Simulation summary

gaseous VH(OEt)3, name: triethoxohydridovanadium by PBE0-D3(BJ)//ωB97X-D3(BJ) (remark: not checked against measurements) -> IP_vert 7.51 eV, first adiabatic ionization energy (cation relaxes to a rearranged structure) 6.07 eV, electron affinity (vertical) 0.44 eV, electron affinity E(optimized neutral) − E(optimized anion) 1.47 eV, anion vertical electron detachment energy (VEDE) 2.24 eV
gaseous MgCl(NEtMe), name: chloro(ethylmethylamido)magnesium by PBE0-D3(BJ)//ωB97X-D3(BJ) (remark: not checked against measurements) -> IP_vert 7.58 eV, IP_ad 7.33 eV, electron affinity E(optimized neutral) − E(optimized anion) 0.76 eV, anion vertical electron detachment energy (VEDE) 1.59 eV
gaseous Mn(SiH3)(CO)4, name: tetracarbonyl(silyl)manganese by r²SCAN-D4//ωB97X-D3(BJ) (remark: not checked against measurements) -> IP_vert 8.87 eV, first adiabatic ionization energy (cation relaxes to a rearranged structure) 7.96 eV, electron affinity E(optimized neutral) − E(optimized anion) 2.86 eV, anion vertical electron detachment energy (VEDE) 3.15 eV
gaseous Cu(Me-amd)2, name: bis(N,N'-dimethylacetamidinato)copper by PBE0-D3(BJ)//ωB97X-D3(BJ) (remark: not checked against measurements) -> IP_vert 6.68 eV, vertical photodetachment energy of the anion in its rearranged form 2.65 eV
gaseous Co(MeCp)(C4H6), name: (butadiene)(methylcyclopentadienyl)cobalt by PBE0-D3(BJ)//ωB97X-D3(BJ) (remark: not checked against measurements; the double hybrid and the other functionals disagree) -> IP_vert 6.57 eV, IP_ad 6.24 eV
gaseous HfCl4(C2H4), name: tetrachloro(ethylene)hafnium by CCSD(T)//ωB97X-D3(BJ) (remark: not checked against measurements) -> IP_vert 11.05 eV, electron affinity (vertical) 0.62 eV, electron affinity E(optimized neutral) − E(optimized anion) 1.95 eV, anion vertical electron detachment energy (VEDE) 3.21 eV
gaseous Mg(EtCp)(OH), name: (ethylcyclopentadienyl)(hydroxo)magnesium by PBE0-D3(BJ)//ωB97X-D3(BJ) (remark: not checked against measurements) -> IP_vert 8.39 eV, IP_ad 8.07 eV
gaseous PCl2(NiPr2), name: dichloro(diisopropylamino)phosphine by B2GP-PLYP-D3(BJ)//ωB97X-D3(BJ) (remark: not checked against measurements) -> IP_vert 8.83 eV, electron affinity E(optimized neutral) − E(optimized anion) 0.81 eV, anion vertical electron detachment energy (VEDE) 3.15 eV